Simulation summary

- Br<sub>12</sub>Cs<sub>4</sub>GeSn [#166], +3.38% shear deformation between [1-100] and [0001]: DFT-PBEsol (remark: doubtful) hole mass (harmonic mean over directions) 1.210 m_e
- AlAsIn<sub>2</sub>P<sub>2</sub> [#44], ε_[010] = -3%, uniaxial: DFT-PBEsol hole mass (harmonic mean over directions) 0.180 m_e, energy relative to the unstrained cell 6.748 meV/atom, uniaxial stress, positive in tension -2.953 GPa
- AlLa<sub>2</sub>O<sub>6</sub>Sc [#148], at the lattice parameters of La<sub>2</sub>LuAlO<sub>6</sub>: DFT (LDA) lowest optical phonon at the zone centre (negative if imaginary) 40.03 cm⁻¹, mean electronic relative permittivity 4.950, long-wavelength refractive index (mean over directions) 2.225, birefringence (extraordinary less ordinary index) -0.081
- Hf3Ni4Ge2Si2 [Immm]: DFT-PBE magnetic moment 0.00 μB/atom